DFT results

Crystal, Case, Theory, Remark, Result
gaseous Ru(Me-amd)2, "Me-amd: N,N'-dimethylacetamidinato", PBE0-D3(BJ), -, electric dipole moment 0.01 D; HOMO eigenvalue -4.71 eV; calculated ΔE_HOMO-LUMO 3.70 eV; zero-point vibrational energy 688.0 kJ mol⁻¹; S⦵(298 K) 580 J/(mol K); harmonic vibrational frequency of the most intense IR band 1578 cm-1
Ga–O bond cleavage in Ga(OH)F(H2O)-OGa(OH)2(H2O) (a cluster model of Ga2O3) by HF2⁻ in aqueous solution, "3 additional explicit water molecules, 1 M etchant, pathway in which the metal first binds the incoming group", ωB97M-V/C-PCM//B3LYP-D4, "this method missed its lab check; the change with temperature is unreliable; the metal has fewer neighbors than in many solids, so may react far more easily than its film; the metal may hold too few waters; ωB97M-V's barriers on metals are below measured ones; forms with a further bridge, which can be much lower, were left out", "log₁₀(k_TST/s⁻¹) per bond (80 °C, [etchant] = 1 M) 7.3"
reaction Ti(Cp)* + H* → Ti* + CpH* on Si-terminated TiSi(210) (axes b < c < a), -, optB88-vdW//rev-vdW-DF2, "the same calculation in rev-vdW-DF2 missed its lab check; a lower minimum lies just before the saddle; only an estimate, as no saddle converged", barrier height from the separately adsorbed reactants 2.72 eV
"Ta_Si in MoSi2(112) (tetragonal phase, Si termination, depth 2.5 Å)", -, rev-vdW-DF2, this method missed its lab check on pure metals, substitutional energy of Ta at the Si site (μ_Ta and μ_Si from the pure solids) 1.22 eV; segregation energy relative to the equivalent site 4.4 Å below the surface (negative if this site is favored) -0.35 eV